Li2V(CO3)(PO4) in P21 by HSE06 -> calculated band gap 3.40 eV
FeV5Te12 in P21/m by HSE06 -> calculated band gap 0.00 eV
Sc3In2Se6 in C2/m by r2SCAN+rVV10 -> mean interband ε2 from 800 to 2500 nm 1.9
NiP2O6 in C2/c by r2SCAN+U -> mean Bader basin volume (Ni) 8.8 Å³, mean Bader basin volume (P) 2.8 Å³, mean Bader basin volume (O) 14.9 Å³
Sc4Ir3Pd in P4/mmm by r2SCAN -> interband ε2 (0.5 eV) 85, interband ε2 (0.75 eV) 60, interband ε2 (1 eV) 47, interband ε2 (1.25 eV) 38, interband ε2 (1.5 eV) 23, interband ε2 (2 eV) 11
UPd2Al3 in P6/mmm by r2SCAN -> nearest neighbours (Pd–Al) 2.63 Å, nearest neighbours (U–Pd) 3.10 Å
C9H11ClN6O2 in P21 by r2SCAN+rVV10 -> electrons per atom (filled shells, N 2p) 3.1, band centre from the valence band top (filled shells, N 2p) -4.76 eV, electrons per atom (filled shells, Cl 3p) 5.2, band centre from the valence band top (filled shells, Cl 3p) -2.47 eV
Y3O2(SeO3)2Cl in Pnma by r2SCAN shifted to the HSE06 gap -> refractive index at long wavelengths 1.85, electronic permittivity 3.43, refractive index at 589 nm 1.88, birefringence at long wavelengths 0.031, birefringence at 589 nm 0.034, Abbe number 43
C10H9I3N2 in P-1 by r2SCAN+rVV10 -> energy above hull 220 meV/atom, cohesive energy 4.71 eV/atom, density 2.71 g/cm³, formation energy with spin-orbit coupling -0.043 eV/atom
La2Mg4RuAg in Amm2 by r2SCAN -> bulk modulus 47 GPa
AgAu3 in Cmmm by r2SCAN -> plasma frequency 8.76 eV, rms Fermi velocity 14.0 ×10⁵ m/s, resistivity times mean free path 9.18 ×10⁻¹⁶ Ω m², lowest plasma frequency 8.33 eV, highest plasma frequency 9.32 eV, resistivity times mean free path along best axis 8.16 ×10⁻¹⁶ Ω m²
anti-K2NiF4-type Ca4Sb2O by r2SCAN+rVV10 -> electrons per atom (filled shells, Sb 5s) 1.8, band centre from the valence band top (filled shells, Sb 5s) -8.38 eV, electrons per atom (filled shells, Sb 5p) 5.0, band centre from the valence band top (filled shells, Sb 5p) -1.46 eV, electrons per atom (filled shells, O 2p) 5.4, band centre from the valence band top (filled shells, O 2p) -3.81 eV